Simulation summary

| formula | system | functional | remark | result |
|---|---|---|---|---|
| Sc segregated to a substitutional site at the Σ5 (210)[001] STGB in fcc Cu | GB coverage of one Sc atom per 0.14 nm², uniaxial strain along the GB normal at 0 K with no lateral strain, 30-site bicrystal supercell, shortest dimension 3.6 Å, 12 Å between GBs, zero strain at the solute-free bicrystal length, positive in tension | r2SCAN meta-GGA | not fully relaxed; a rearranged structure's, as it has already given way in part | σn at ε = 30% 7.2 GPa |
| interstitial C at the Σ5 (310)[001] symmetric tilt grain boundary in bcc Mo | one C atom per 0.31 nm² of boundary, pulled along its normal at 0 K with the lateral lattice held, 52-site bicrystal 5.2 Å across at its narrowest with boundaries 13 Å apart, strain counted from the clean bicrystal's length, tension positive | DFT (PBEsol) | not fully relaxed | σn at ε = 18% 22.9 GPa; σn at ε = 21% 23.1 GPa |
| Σ3 (111)[1-10] symmetric tilt grain boundary in L12 Al3Sc | loaded normal to the GB at 0 K, lateral dimensions fixed, 40-site bicrystal, minimum width 5.8 Å, GB spacing 12 Å, 450 eV cutoff, strain relative to the clean bicrystal length, tension positive | r2SCAN meta-GGA | - | σn at ε = 16.5% 14.7 GPa; σn at ε = 17.25% 11.7 GPa; σn at ε = 18% 12.1 GPa; σn at ε = 21% 13.4 GPa; σn at ε = 24% 12.0 GPa |